DFT results

Formula, Case, Theory, Remark, O K-edge peak absorption cross section (single peak) [Mb]
amorphous Ga-Zn mixed oxide with a molar Ga-to-Zn ratio of 1:1, "O atom (neighbours Ga at 1.87 Å (which has 4 O), Ga at 1.90 Å (3 O), Zn at 2.05 Å (4 O); 2.06 Å from the defect) at an O vacancy (charge 0; the missing O was bonded to 2 Ga and 1 Zn; nearest metals Ga at 1.4 Å, Zn at 1.9 Å, Ga at 2.0 Å, Ga at 3.3 Å and Ga at 3.4 Å), broadening of 1 eV, energy axis shifted so the ZnO peak matches experiment", r²SCAN with a full core hole, not checked against measurements; a learned potential made the glass, 1.20